Computed values

When an interstitial boron atom in diamond cubic Si (Fd-3m, No. 227) (charge 0, spin 1/2, about Cs symmetry, nucleus: Si with 4 Si at 2.35 to 2.36 Å, 5.61 Å from the atom with the most spin, mean of 2 alike) is calculated with HSE06 (remark: this charge is never the stable one; the isotropic part lacks core polarization), the ²⁹Si isotropic hyperfine coupling constant is -23.0 MHz and the axial spin-dipolar term b of the ²⁹Si A-tensor (A∥ = a_iso + 2b) is -2.27 MHz.